Compound	Symmetry	Case	Theory	Remark	Substitution energy E$_{sub}$ [eV]
rock-salt ScSe	-	Sc-site Pd ($\mathrm{Pd_{Sc}}$), 1/16 substitution	PET-OMat-S (machine-learned potential)	-	1.01
TiHf$_{2}$SiC$_{4}$	P3m1, trigonal	Ti-site Ta ($\mathrm{Ta_{Ti}}$), 1/4 substitution	r2SCAN+D3(BJ)	-	0.42
Sb$_{4}$S$_{2}$SeTe$_{3}$	P1, triclinic	Se-site Cl ($\mathrm{Cl_{Se}}$), 1/4 substitution	HSE06+D3(BJ)	doubtful	0.07
CaSi$_{2}$	I4$_{1}$/amd, tetragonal	Ca-site La ($\mathrm{La_{Ca}}$), 1/10 substitution	DFT-HSE06	doubtful: it includes the strain energy of another functional's geometry	-1.26
YZnSn	P63/mmc	Ca substituting for Y (next to 6 Zn), 1 in 12	DFT-PBEsol	doubtful	0.53
AuBa	Pnma, orthorhombic	Au-site Zn ($\mathrm{Zn_{Au}}$), 1/16 substitution	DFT-r2SCAN	-	1.23
Al$_{5}$In$_{3}$P$_{8}$	R3m, rhombohedral	P-site S ($\mathrm{S_{P}}$) (site 1 of 8), 1/24 substitution	DFT-PBEsol	-	0.11
Zr$_{5}$Te$_{6}$	P-3m1, trigonal	Zr-site Hf ($\mathrm{Hf_{Zr}}$) (site 4 of 4), 1/15 substitution	SOGGA	-	0.43
zinc-blende HgSe	-	Hg-site Ti ($\mathrm{Ti_{Hg}}$), 1/16 substitution	r2SCAN+D3(BJ)	doubtful	-1.33
WSeS	P-6m2, hexagonal	S-site Cl ($\mathrm{Cl_{S}}$), 1/8 substitution	r2SCAN+rVV10	-	1.56
Al$_{2}$Rh$_{6}$B	Fm-3m, cubic	Al-site Cd ($\mathrm{Cd_{Al}}$), 1/8 substitution	MACE-MPA-0 (machine-learned potential)	-	1.80
Y8As4P3S	R-3m	C substituting for P, 1 in 6	DFT-HSE06	-	3.61
ZnIr2Te4	I41/amd	In substituting for Zn, 1 in 4	DFT-r2SCAN	-	0.70
ThNa$_{2}$K$_{2}$O$_{4}$	C2/m, monoclinic	K-site Ca ($\mathrm{Ca_{K}}$), 1/6 substitution	DFT-r2SCAN	-	-1.20
rock-salt YN	Fm-3m	Au substituting for Y, 1 in 16	optB88-vdW	-	6.90
AlTa$_{2}$C MAX phase	P6$_{3}$/mmc, hexagonal	Ta-site Li ($\mathrm{Li_{Ta}}$), 1/16 substitution	DFT-r2SCAN	doubtful	1.51